compound, system, theory, remark, total ionization cross section at an incident electron energy of 70 eV [Å²], total ionization cross section at an incident electron energy of 100 eV [Å²], total ionization cross section at an incident electron energy of 200 eV [Å²], total ionization cross section at an incident electron energy of 500 eV [Å²], total ionization cross section at an incident electron energy of 1000 eV [Å²]
gaseous Si(NEt2)(OMe)3, name: (diethylamino)trimethoxysilane, binary-encounter-Bethe (BEB) theory on G0W0 levels//ωB97X-D3(BJ), not checked against measurements, 31.2, 30.7, 24.8, 14.7, 8.96
gaseous ZnPh2, name: diphenylzinc, binary-encounter-Bethe (BEB) theory on G0W0 levels//ωB97X-D3(BJ), not checked against measurements, 31.2, 30.4, 24.4, 14.6, 9.01